Simulation summary

When an interstitial H atom in PdPtS4 (P2_1/c, No. 14) is calculated with r²SCAN+rVV10, against HSE06's band edges, the defect's donor level, below the conduction-band bottom is 0.61 eV, the defect's acceptor level, above the valence-band top is 0.58 eV, the defect's deepest level, from the nearer band edge is 0.58 eV and the formation energy of interstitial H⁺ at the valence-band top is 0.79 eV.
We ran r²SCAN+rVV10, against HSE06's band edges on In on Sn's site in Sc2Sn3Cl12 (Pm) and found that its defect's donor level, below the conduction-band bottom is 1.70 eV, its defect's acceptor level, above the valence-band top is 2.09 eV and its defect's deepest level, from the nearer band edge is 1.70 eV.
We ran r²SCAN+rVV10, against HSE06's band edges on an interstitial H atom in ordered Cd0.5Zn0.5Te (R3m, No. 160) and found that its defect's donor level, below the conduction-band bottom is 0.84 eV, its defect's acceptor level, above the valence-band top is 0.85 eV, its defect's deepest level, from the nearer band edge is 0.84 eV and its formation energy of interstitial H⁺ at the valence-band top is 1.27 eV.
When Ca on Dy's site in Dy3YSe6 (R3) is calculated with r²SCAN, against HSE06's band edges (remark: 4f levels left out), the defect's donor level, below the conduction-band bottom is 2.78 eV, the dopant acceptor level above the valence-band top is 0.25 eV and the defect's deepest level, from the nearer band edge is 0.25 eV.
When an interstitial H atom in Na3Li4Ag2As3 (Cc, No. 9) is calculated with r²SCAN+rVV10, against HSE06's band edges, the defect's donor level, below the conduction-band bottom is 0.30 eV, the defect's acceptor level, above the valence-band top is 0.55 eV, the defect's deepest level, from the nearer band edge is 0.30 eV and the formation energy of interstitial H⁺ at the valence-band top is 1.26 eV.
We ran r²SCAN, against HSE06's band edges on an interstitial H atom in Sr3Al2O5Te (P4/mmm, No. 123) and found that its defect's donor level, below the conduction-band bottom is 1.31 eV, its defect's acceptor level, above the valence-band top is 0.19 eV, its defect's deepest level, from the nearer band edge is 0.19 eV and its formation energy of interstitial H⁺ at the valence-band top is 1.38 eV.
When an interstitial H atom in PbPtI6 (C2/c, No. 15) is calculated with r²SCAN+rVV10, against HSE06's band edges, the defect's donor level, below the conduction-band bottom is 0.75 eV, the defect's acceptor level, above the valence-band top is 0.79 eV and the defect's deepest level, from the nearer band edge is 0.75 eV.
We ran r²SCAN, against HSE06's band edges on an interstitial Li atom in bismuth magnesium titanate (R3, No. 146) and found that its defect's donor level, below the conduction-band bottom is 0.58 eV, its defect's acceptor level, above the valence-band top is 3.43 eV and its defect's deepest level, from the nearer band edge is 0.58 eV.